Computed values

Q: What does r2SCAN+rVV10 give for a Mg substitutional on Ga in rhombohedral GaInO4Zn [#160] (substitution level 1/4)?
A: The net spin moment of the cell is 0.996 μB and the largest spin moment on one atom is 0.163 μB.

Q: What does hybrid DFT (HSE06) give for the (100) surface of TiPdNiAu [I-4m2] (5.8 Å film) (remark: doubtful: it includes the strain energy of another functional's geometry)?
A: The surface energy is 2.05 J/m2.